Crystal & Space group & Case & Method & Remark & Result \\
\hline
Hg5S3Se2 & R3m & +2% biaxial strain in the (0001) plane & MACE-MPA-0+D3(BJ) (machine-learned potential) & - & energy relative to the unstrained structure 5.147 meV atom⁻¹; average in-plane normal stress (+ tensile, − compressive) 1.494 GPa \\
Sr2ZrRuO6 & P4/mbm & +2% [110] uniaxial strain & MACE-MPA-0 (machine-learned potential) & - & energy relative to the unstrained structure 3.020 meV atom⁻¹; uniaxial stress (tension positive) 3.547 GPa \\
beta-germanium nitride & - & (0001) plane strained biaxially by +0.5% & SevenNet-0 (machine-learned potential) & - & energy relative to the unstrained structure 0.669 meV atom⁻¹; average in-plane normal stress (+ tensile, − compressive) 1.662 GPa \\
PdZnAl6 & Pmmm & -3% [100] uniaxial strain, lateral dimensions fixed & PET-MAD-S 1.6 (machine-learned potential) & - & energy relative to the unstrained structure 6.380 meV atom⁻¹; uniaxial stress (tension positive) -4.820 GPa \\
AgAl & P-6m2 & (0001)-plane biaxial strain: +2%, cell clamped out of plane & EAM (force field) & doubtful: it relaxed to a cell whose proportions differ from the given one's by over 8% & energy relative to the unstrained structure 9.762 meV atom⁻¹; average in-plane normal stress (+ tensile, − compressive) 4.227 GPa \\
FeCo7 & P-6m2 & (0001) plane strained biaxially by -0.8% & GGA-PBEsol & doubtful & energy relative to the unstrained structure 2.410 meV atom⁻¹ \\
SiO2 & P6222 & +1% uniaxial strain along [0001] & GGA-PBEsol & - & energy relative to the unstrained structure 0.411 meV atom⁻¹; uniaxial stress (tension positive) 0.967 GPa \\
Mg2SnGeO6 & R3 & (11-20) plane strained biaxially by -2% & GGA-PBE & - & energy relative to the unstrained structure 9.249 meV atom⁻¹; average in-plane normal stress (+ tensile, − compressive) -6.878 GPa \\
Sr2HfRuO6 & I4/m & -1.2% uniaxial strain along [110] & SevenNet-l3i5 (machine-learned potential) & - & energy relative to the unstrained structure 1.447 meV atom⁻¹; uniaxial stress (tension positive) -2.932 GPa \\
PtNi3Si4 & P21 & +1.5% [001] uniaxial strain & MACE-MPA-0 (machine-learned potential) & - & energy relative to the unstrained structure 0.620 meV atom⁻¹; uniaxial stress (tension positive) 1.039 GPa \\
CsTlF3 & Fm-3m & (110) plane strained biaxially by +1.6% & PET-OMAD-S (machine-learned potential) & - & energy relative to the unstrained structure 1.373 meV atom⁻¹; average in-plane normal stress (+ tensile, − compressive) 0.621 GPa \\
Ti4Ta3VC8 & C2/m & +2.4% uniaxial strain along [001], other dimensions held & r²SCAN & - & energy relative to the unstrained structure 9.970 meV atom⁻¹; uniaxial stress (tension positive) 12.71 GPa \\
tungsten dinitride & P-6m2 & +2% [1-100] uniaxial strain, lateral dimensions fixed & GGA-PBEsol & - & energy relative to the unstrained structure 6.939 meV atom⁻¹; uniaxial stress (tension positive) 11.60 GPa \\
YLaCl6 & P-6 & +3% biaxial strain in the (0001) plane, other dimensions held & GGA-PBE & - & energy relative to the unstrained structure 8.703 meV atom⁻¹; average in-plane normal stress (+ tensile, − compressive) 1.614 GPa \\
Ge3Si3N8 & Cc & +1% biaxial strain in the (100) plane & PET-OMAD-S (machine-learned potential) & - & energy relative to the unstrained structure 2.599 meV atom⁻¹; average in-plane normal stress (+ tensile, − compressive) 3.635 GPa \\
zirconium titanate & Cmmm & (100)-plane biaxial strain: +1.6%, cell clamped out of plane & rigid-ion Morse (force field) & - & energy relative to the unstrained structure 10.28 meV atom⁻¹; average in-plane normal stress (+ tensile, − compressive) 8.501 GPa \\
zincblende zinc sulfide & - & +2% [111] uniaxial strain, lateral dimensions fixed & Stillinger-Weber (force field) & - & energy relative to the unstrained structure 2.470 meV atom⁻¹; uniaxial stress (tension positive) 1.983 GPa \\
θ-alumina & - & -0.8% [010] uniaxial strain & rigid-ion Morse (force field) & - & energy relative to the unstrained structure 0.562 meV atom⁻¹; uniaxial stress (tension positive) -2.542 GPa \\
HfVTi2O8 & Cmmm & +1.6% [100] uniaxial strain & SevenNet-0 (machine-learned potential) & - & energy relative to the unstrained structure 2.731 meV atom⁻¹; uniaxial stress (tension positive) 4.837 GPa \\
ScNbN2O & Cmmm & +2% [010] uniaxial strain & GGA-PBE & - & energy relative to the unstrained structure 3.140 meV atom⁻¹; uniaxial stress (tension positive) 3.199 GPa \\
Cd6S5Se & P3m1 & (10-10) plane strained biaxially by -0.8% & MACE-MPA-0 (machine-learned potential) & - & energy relative to the unstrained structure 0.721 meV atom⁻¹; average in-plane normal stress (+ tensile, − compressive) -0.531 GPa \\
Si3Ge2Sn & Imm2 & (001)-plane biaxial strain: +2.4%, cell clamped out of plane & PET-OMAD-S (machine-learned potential) & - & energy relative to the unstrained structure 12.25 meV atom⁻¹; average in-plane normal stress (+ tensile, − compressive) 3.365 GPa \\
SnWS3Se & P3m1 & (0001) plane strained biaxially by +2% & r2SCAN+D3(BJ) & - & energy relative to the unstrained structure 11.71 meV atom⁻¹; average in-plane normal stress (+ tensile, − compressive) 4.489 GPa \\
lithium bismuthate & R-3c & (0001) plane strained biaxially by -2% & MACE-MPA-0 (machine-learned potential) & - & energy relative to the unstrained structure 6.258 meV atom⁻¹; average in-plane normal stress (+ tensile, − compressive) -4.091 GPa \\